Formula  Space group  Case  Functional  Remark  Result
(1 0 0) Ag3Zn4Al4 surface  P-1  14.1 Å thick layer  r²SCAN  -  DOS near EF (about ±0.2 eV) 0.279 states/eV per atom
CaScTaIr2  I-4m2  (100) surface, 4.3 Å film  GGA-PBEsol  -  DOS near EF (about ±0.2 eV) 1.082 states/eV per atom
Pt4In  -  (100) thin film, ≈9-Å-thick layer, film plane {310} in the underlying cubic frame, outermost Pt exchanged for Pd  optB86b-vdW  -  DOS near EF (about ±0.2 eV) 0.852 states/eV per atom
(1 0 1) tetragonal U3Si surface  -  4.8 Å thick layer  r²SCAN  -  DOS near EF (about ±0.2 eV) 2.237 states/eV per atom
YSi2  -  (10-11) thin film, around 8 angstroms thick, outermost silicon swapped out for tin  N12  -  DOS near EF (about ±0.2 eV) 0.476 states/eV per atom
VCr  Imma  (010) surface, 8.1 Å film  r²SCAN  -  DOS near EF (about ±0.2 eV) 0.993 states/eV per atom
Rh2Pt5  C2/m  -  OFR2  -  DOS near EF (about ±0.2 eV) 1.857 states/eV per atom
In2Te  P-3m1  (0001) surface, 16.6 Å film  LDA  -  DOS near EF (about ±0.2 eV) 0.368 states/eV per atom
(1 1 0) RhZnSn surface  F-43m  6.4 Å thick layer  GGA-PBEsol  doubtful  DOS near EF (about ±0.2 eV) 0.711 states/eV per atom
RhSn2  I4/mcm  -  BEEF-vdW  -  DOS near EF (about ±0.2 eV) 0.406 states/eV per atom
(10-10) BaPd2Ga surface  R-3m  7.6 Å thick layer  HSE  doubtful  DOS near EF (about ±0.2 eV) 0.513 states/eV per atom
(1 0 0) Pt2Pd2Ni5 surface  C2/m  10.4 Å thick layer  r²SCAN  -  DOS near EF (about ±0.2 eV) 0.953 states/eV per atom; spin polarisation near the Fermi level -69.05 %; max. atomic spin moment ms 1.022 μB
(1 1 0) Fe2IrAl3 surface  P4/mmm  6.2 Å thick layer  HSE  -  DOS near EF (about ±0.2 eV) 0.271 states/eV per atom; spin polarisation near the Fermi level 16.04 %; max. atomic spin moment ms 2.862 μB
Ru2Ir3Zn  P4/mmm  -  GGA-PBEsol  -  DOS near EF (about ±0.2 eV) 0.712 states/eV per atom
(0 0 1) V2MnPd8 surface  C2/m  11.7 Å thick layer  GGA-PBEsol  doubtful  DOS near EF (about ±0.2 eV) 0.957 states/eV per atom; spin polarisation near the Fermi level -34.42 %; max. atomic spin moment ms 3.826 μB
ScIrAl2  -  (001) thin film, thickness: approx. 14 Å, indexing: ordered cell, substitution: Tl for outermost Al  HSE  -  DOS near EF (about ±0.2 eV) 0.486 states/eV per atom
(0 1 0) Ca2PdAu surface  P21/m  6.7 Å thick layer  HSE  -  DOS near EF (about ±0.2 eV) 0.497 states/eV per atom
CsCo2P2  I4/mmm  -  r²SCAN  -  DOS near EF (about ±0.2 eV) 0.459 states/eV per atom
RhPd4Zn5  P4/mmm  -  r²SCAN  -  DOS near EF (about ±0.2 eV) 0.256 states/eV per atom
Sc4Au3In  R-3m  -  HSE  -  DOS near EF (about ±0.2 eV) 0.503 states/eV per atom
(0 0 1) Ta2Cr surface  I4/mmm  19.3 Å thick layer  HISS  -  DOS near EF (about ±0.2 eV) 0.602 states/eV per atom
(11-20) Ti2CoNi2Si4 surface  P3m1  5.8 Å thick layer  r²SCAN  -  DOS near EF (about ±0.2 eV) 0.543 states/eV per atom
(1 0 0) CaZn2Si2 surface  I4/mmm  8.3 Å thick layer  r²SCAN  doubtful  DOS near EF (about ±0.2 eV) 0.287 states/eV per atom
TiRuRhZn  -  (110) film, about 9 Å thick  r²SCAN  -  DOS near EF (about ±0.2 eV) 0.585 states/eV per atom
CoTeS  P3m1  free-standing 2D crystal, 1L  LDA  -  DOS near EF (about ±0.2 eV) 0.467 states/eV per atom
MoPd5  Cmmm  (010) surface, 17.4 Å film  LDA  -  DOS near EF (about ±0.2 eV) 0.941 states/eV per atom
(1 1 0) ZrRuRhGa surface  F-43m  6.6 Å thick layer  rev-vdW-DF2  -  DOS near EF (about ±0.2 eV) 0.652 states/eV per atom
(1 1 0) Sr2MgAg surface  P4/mmm  8.3 Å thick layer  r²SCAN  doubtful  DOS near EF (about ±0.2 eV) 0.801 states/eV per atom
(1 0 1) TiRu3Al2 surface  P4/mmm  11.4 Å thick layer  HSE  -  DOS near EF (about ±0.2 eV) 0.382 states/eV per atom
(1 0 0) Y5Bi4Se surface  I4/m  4.8 Å thick layer  r²SCAN  -  DOS near EF (about ±0.2 eV) 0.542 states/eV per atom
(1 1 0) Sr2Sn2Bi surface  Cmmm  13.1 Å thick layer  HSE  -  DOS near EF (about ±0.2 eV) 0.342 states/eV per atom
(10-11) Ni2AuSn4 surface  R-3m  3.6 Å thick layer  r²SCAN  doubtful  DOS near EF (about ±0.2 eV) 0.752 states/eV per atom